Computed values

Task: estimate the r²SCAN+rVV10 result for Pb8Tb18RuI18 (P-3m1) (remark: 4f moments left out; the magnetic order is undecided).
Answer: total magnetic moment per atom 0.02 Bohr magnetons per atom

Task: estimate the r²SCAN+rVV10 result for Y2O2Te (I4/mmm).
Answer: ΔE_f -3.30 eV/atom

Q: What does r²SCAN give for ZnTiN2 (P-4m2)?
A: The bulk modulus K is 176 GPa.

Q: What does r²SCAN give for AlZr (P63/mmc)?
A: The average volume per atom is 19.1 Å³ per atom.

Task: estimate the r²SCAN result for AlHfMn2 (Fm-3m).
Answer: average volume per atom 15.5 Å³ per atom

Task: estimate the r²SCAN result for NbRbSb2Si10Ti4Zr (Imm2).
Answer: ΔE_f -0.55 eV/atom

Task: estimate the r²SCAN result for the (11-20) facet of MoN3TiV (P-62c).
Answer: surface energy γ 3.10 J m-2

Task: estimate the r²SCAN result for Ba3CsIr6O19 (R3).
Answer: total magnetic moment per atom 0.00 Bohr magnetons per atom